Calculated properties

compound, space group, experiment, method, result
In2BiSb, I-42d, -, r²SCAN+rVV10, mass per unit volume 6.42 g/cm^3; formation energy ΔEcp relative to the most competing phases 2 meV atom⁻¹; E_coh per atom 2.78 eV/atom; total DOS at the Fermi energy 0.00 per eV per atom
B8Cd2Hf5, P-3m1, -, DFT (r2SCAN), mass per unit volume 10.95 g/cm^3; formation energy ΔEcp relative to the most competing phases 5 meV atom⁻¹; E_coh per atom 6.43 eV/atom; total DOS at the Fermi energy 0.16 per eV per atom
Mn9Si2B8, Immm, -, DFT (r2SCAN), mass per unit volume 6.35 g/cm^3; E_coh per atom 5.00 eV/atom; total DOS at the Fermi energy 0.373 per eV per atom
CaTaN2, Fd-3m, -, DFT (r2SCAN), mass per unit volume 8.62 g/cm^3; formation energy ΔEcp relative to the most competing phases 35 meV atom⁻¹; E_coh per atom 6.32 eV/atom; total DOS at the Fermi energy 0.22 per eV per atom
O8Pa3Tl, P-3m1, -, r²SCAN+rVV10, mass per unit volume 9.47 g/cm^3; formation energy ΔEcp relative to the most competing phases 57 meV atom⁻¹; E_coh per atom 7.26 eV/atom
BeTe, P63mc, "BeTe (F-43m): cohesive energy 661 kJ/mol (heats of formation); BeTe (zincblende, F-43m): density 5.09 g/cm³ (calculated density)", DFT (r2SCAN), mass per unit volume 5.01 g/cm^3; formation energy ΔEcp relative to the most competing phases -463 meV atom⁻¹; E_coh per atom 3.50 eV/atom
KY2AgO5, P4/mbm, -, DFT (r2SCAN), mass per unit volume 5.42 g/cm^3; formation energy ΔEcp relative to the most competing phases 58 meV atom⁻¹; E_coh per atom 5.35 eV/atom
CsNiO2F, Cmcm, -, r²SCAN+U, mass per unit volume 4.68 g/cm^3; formation energy ΔEcp relative to the most competing phases 212 meV atom⁻¹; total DOS at the Fermi energy 0.23 per eV per atom
HoNaSe2, R-3m, -, r²SCAN+rVV10, mass per unit volume 5.80 g/cm^3; formation energy ΔEcp relative to the most competing phases -154 meV atom⁻¹
NaBa3SiS3, I-43m, -, DFT (r2SCAN), mass per unit volume 3.72 g/cm^3; E_coh per atom 4.37 eV/atom
β-GaLiO2, -, "density 4.17 g/cm³ (orthorhombic, single crystal)", DFT (r2SCAN), mass per unit volume 4.21 g/cm^3; formation energy ΔEcp relative to the most competing phases -87 meV atom⁻¹; E_coh per atom 4.74 eV/atom
AsHg2K12Te5, R-3m, -, r²SCAN+rVV10, mass per unit volume 3.26 g/cm^3; formation energy ΔEcp relative to the most competing phases 12 meV atom⁻¹; E_coh per atom 2.40 eV/atom